First-principles data

According to DFT (r2SCAN), C3 Ge2 Pb5 [I-4m2] (remark: without LO-TO splitting) has an ω_max(Γ) of 465 cm-1. At the HISS level, Hg1 Rb2 Se4 Si1 [I-42m] shows a calculated lowest direct bandgap of 3.326 eV, a hole effective mass (harmonic mean over directions) of 1.274 m0, a G_VRH of 10.40 GPa, a polycrystalline Young's modulus (Hill) of 27.02 GPa, an elastic stiffness coefficient c11 of 37.65 GPa and an elastic stiffness coefficient c12 of 11.86 GPa. According to PET-OMAD-S+D3(BJ) (machine-learned potential), Ga8 P7 Sb1 [F-43m] has a mixing enthalpy with respect to F-43m GaP and F-43m GaSb of 32.05 meV/atom. According to SCAN, In1 Ir2 Y2 [Immm] ((100) plane strained biaxially by +3%, remaining dimensions unchanged) has a near-Fermi-level density of states (DOS, window half-width ≈ 0.2 eV) of 0.711 states/eV per atom.